DFT results

Crystal & Symmetry & Method & Remark & Energy of the lowest non-ferromagnetic order relative to the ferromagnetic state [meV per magnetic atom] \\
\hline
NaMnGe (sodium manganese germanide) & No. 129 & r2SCAN & - & 16 \\
Cr$_{2}$F$_{5}$ (chromium fluoride) & No. 2 & r²SCAN+U & - & -72 \\
FePO4 & C222 & r2SCAN & - & -48.2 \\
Na$_{2}$NiRhO$_{6}$ (sodium nickel rhodium oxide) & No. 15 & r²SCAN+U & - & -30 \\
Cr$_{3}$O$_{4}$(OH)$_{2}$ & No. 12 & r²SCAN+U & - & 5.6 \\
Be$_{2}$MnO$_{4}$ (beryllium manganese oxide) & No. 12 & r²SCAN+U & - & -2 \\
MnAlSb$_{2}$O$_{6}$ & No. 2 & r²SCAN+rVV10 & - & -25.9 \\
RbFeBrCl$_{2}$ & No. 72 & r2SCAN & - & -89 \\
CrWO$_{3}$F$_{3}$ & No. 1 & r²SCAN+U & - & -6 \\
TlAlCrF$_{7}$ (thallium aluminum chromium fluoride) & No. 63 & r²SCAN+rVV10 & - & -27 \\
LiMnFeO$_{3}$ (lithium manganese iron oxide) & No. 20 & r2SCAN & - & -383.6 \\
Ca(O$_{2}$)$_{2}$ & No. 123 & r2SCAN & - & -18 \\
BiFeO3 & Cm & r2SCAN & - & -208 \\
MnNi$_{6}$GeTe & No. 63 & r²SCAN+rVV10 & the magnetic order is undecided & 0.0 \\
Co$_{2}$As$_{2}$O$_{7}$ & No. 162 & r²SCAN+U & - & -5 \\
HfIrK$_2$O$_6$ & No. 225 & r2SCAN & - & -144 \\